compound, space group, case, theory, result
BaHf₂O₆Pb, #123, "biaxially strained by -2.4% in the (001) plane, cell otherwise fixed", r2SCAN meta-GGA, hole conductivity effective mass (directional harmonic mean) 0.536 m₀; elastic strain energy 24.25 meV per atom; average of the two in-plane principal stresses (tension taken as positive) -12.06 GPa
AsCo₃Mn₃PSb, #174, external pressure of 7.5 GPa, DFT (PBE), electronic DOS g(E_F) 0.525 states/eV per atom; spin polarisation in the vicinity of the Fermi level -63.24 %; highest spin magnetic moment among all atomic sites 2.782 Bohr magnetons